First-principles data

## amorphous HfO2 on amorphous InGaZn4O7, O vacancy with added 2 H (charge +4; 1.0 Å into the amorphous InGaZn4O7 from the interface; nearest its centre are In at 2.1 Å, H at 2.1 Å and O at 2.3 Å) in a stack
PBEsol on HSE06 geometries results
remark: atoms' shifts narrowly missed their lab check; one small model of the interface; includes a wider rearrangement of the stack; the passivant doesn't stay bonded at the defect
initial-state Hf 4f binding energy shift due to the defect, for a single atom 2.9 Å from the defect centre: 0.05 eV
initial-state Zn 2p binding energy shift due to the defect, for a single atom 3.0 Å from the defect centre: 1.64 eV
initial-state O 1s binding energy shift due to the defect, for a single atom 3.0 Å from the defect centre: 0.63 eV
initial-state O 1s binding energy shift due to the defect, for a single atom 3.1 Å from the defect centre: 0.50 eV
defect-induced O 1s XPS binding energy shift in the initial-state approximation for the one atom of the lower-valued of 2 types located 3.2 Å from the center of the defect: 0.52 eV
defect-induced O 1s XPS binding energy shift in the initial-state approximation for the one atom of the higher-valued of 2 types located 3.2 Å from the center of the defect: 1.08 eV

## TiN(001)–monoclinic HfO₂(010)–TiN(001) sandwich structure, O vacancy (4.4 Å into the monoclinic HfO2(010) from the electrode's outer plane; nearest its centre are Hf at 2.1 Å, Hf at 2.1 Å and Hf at 2.1 Å) in a stack
PBEsol on r2SCAN geometries results
remark: atoms' shifts narrowly missed their lab check; one small model of the interface; the stack has a lower, rebuilt form
initial-state Hf 4f BE shift due to the defect for the atom with the 3rd highest of 3 distinct values 2.1 Å from its center: -0.26 eV
defect-induced chemical shift of the hafnium 4f binding energy (initial state, one atom, 2nd highest value among 3 environments at 2.1 Å from the defect centre): -0.19 eV
initial-state Hf 4f BE shift due to the defect for the atom with the highest of 3 distinct values 2.1 Å from its center: -0.05 eV
initial-state Hf 4f binding energy shift due to the defect, for a single atom 2.2 Å from the defect centre: -0.28 eV
defect-induced O 1s XPS binding energy shift in the initial-state approximation for the one atom of the lower-valued of 2 types located 2.4 Å from the center of the defect: 0.14 eV
defect-induced O 1s XPS binding energy shift in the initial-state approximation for the one atom of the higher-valued of 2 types located 2.4 Å from the center of the defect: 0.21 eV

## monoclinic HfO₂(001)/amorphous SiO₂ stack, O vacancy (charge +2; 5.9 Å into the monoclinic HfO2 from the interface; nearest its centre are O at 2.1 Å, Hf at 2.3 Å and Hf at 2.3 Å) in a stack
PBEsol on HSE06 geometries results
remark: atoms' shifts narrowly missed their lab check; one small model of the interface
defect-induced Hf 4f XPS binding energy shift in the initial-state approximation for the one atom of the higher-valued of 2 types located 3.6 Å from the center of the defect: 0.45 eV
initial-state O 1s binding energy shift due to the defect, for a single atom 3.6 Å from the defect centre: 0.43 eV
initial-state Hf 4f binding energy shift due to the defect, for a single atom 3.7 Å from the defect centre: 0.41 eV